Simulation summary

hybrid DFT (HSE06) run on orthorhombic Ga2Al2AsSb3 [#42], chemically ordered, Amm2 finished: energy relative to the ordered Pmm2 structure = -2.948 meV per atom
DFT-PBEsol run on orthorhombic Ga3As2Sb [#71] finished: density of states N(E) averaged over approximately EF ± 0.2 eV = 0.489 states/eV per atom
PBEsol+DMFT run on Ni8Sb2P [C2/m], on the lattice of Ni8As2P finished: largest persistent d-electron local moment in the paramagnet = 0.059 μ_B, largest instantaneous d-shell moment m_inst = 0.960 μ_B, quasiparticle mass renormalisation = 1.292
WC run on t-ZrO2, under +1.5% shear between [001] and [110] finished: electron effective mass m* = 0.76 m_0
DFT-PBEsol run on tetragonal LaB6 [#123], constrained to the PuB6 lattice finished: elastic constant C33 = 541.7 GPa, elastic constant C44 = 104.0 GPa, VRH Poisson's ratio = 0.212, longitudinal acoustic velocity (polycrystalline average) = 9.016 km/s, S-wave velocity of the polycrystalline material = 5.449 km/s, Debye temperature derived from elastic moduli = 841.7 K [expt.: unstrained LaB6 (Pm-3m): Poisson's ratio 0.2, Debye temperature 468 K (from resistivity below 300 K, all phonon modes considered)]
DFT-PBEsol run on MoWCr10 [P-1] finished: lowest zone-center optical phonon frequency (negative if imaginary) = 154.4 1/cm
HISS run on orthorhombic C13H16Ru [#19], at 2 GPa (remark: doubtful) finished: harmonic mean of the directional hole effective masses = 7.207 m_0
PET-OMat-S (machine-learned potential) run on Mg6S5Te [R3] finished: lowest zone-center optical phonon frequency (negative if imaginary) = 66.81 1/cm
hybrid DFT (HSE06) run on hexagonal Y3AuIn5 [#189] finished: compression modulus = 69 GPa
r2SCAN+rVV10 run on TiSi [Cmmm] finished: average volume per atom = 14.3 Å³ per atom
TASK run on cubic Pb3CdS4 [#215] finished: median of the energy distribution of optical transitions = 5.874 eV
DFT-PBEsol run on Sn5Si3 [P-4m2] finished: elastic constant C33 = 77.38 GPa, elastic constant C44 = 34.44 GPa, VRH Poisson's ratio = 0.298, Vickers hardness (empirical model) = 3.884 GPa, longitudinal acoustic velocity (polycrystalline average) = 4.255 km/s, S-wave velocity of the polycrystalline material = 2.281 km/s
SevenNet-l3i5+D3(BJ) (machine-learned potential) run on orthorhombic MgLaLuO4 [#39] (remark: without LO-TO splitting) finished: highest-frequency Γ mode without LO–TO splitting = 689 1/cm
DFT (r2SCAN) run on orthorhombic In3AlN2Sb2 [#38] finished: average volume per atom = 22.5 Å³ per atom
BLYP+D3(BJ) run on orthorhombic CSe2 [#62] finished: average volume per atom = 27.5 Å³ per atom
DFT (LDA) run on tetragonal YAu4Ag2 [#139] finished: density of states N(E) averaged over approximately EF ± 0.2 eV = 0.544 states/eV per atom